{"formula": "monoclinic ZrO₂", "case": "Va_O-La_Zr complex, charge +2, spin 1/2, on the O site with 3 Zr at a mean 2.09 Å, about C1 symmetry, nucleus: Zr with 7 O at 2.04 to 2.62 Å, 2.62 Å from the atom with the most spin", "xc": "HSE06", "remark": "the isotropic part is numerically unsure by about 3 MHz; the isotropic part lacks core polarization", "zirconium-91 principal hyperfine coupling (smallest in magnitude) [MHz]": 1.82, "⁹¹Zr hyperfine interaction tensor eigenvalue of second-largest magnitude [MHz]": 2.71, "largest-magnitude principal value of the ⁹¹Zr hyperfine tensor [MHz]": 2.77}
{"formula": "HfZrO4", "sg": "Pc", "case": "W on Hf's site next to Y on Hf's site, polar orthorhombic phase, Hf and Zr in alternate (001) planes, charge 0, spin 1/2, about C1 symmetry, nucleus: Zr with 7 O at 2.03 to 2.27 Å, 3.49 Å from the atom with the most spin", "xc": "HSE06", "remark": "hardly checked against measurements for such a metal; the isotropic part is numerically unsure by about 3 MHz; the isotropic part lacks core polarization", "zirconium-91 principal hyperfine coupling (smallest in magnitude) [MHz]": -7.32, "⁹¹Zr hyperfine interaction tensor eigenvalue of second-largest magnitude [MHz]": -8.01, "largest-magnitude principal value of the ⁹¹Zr hyperfine tensor [MHz]": -8.67}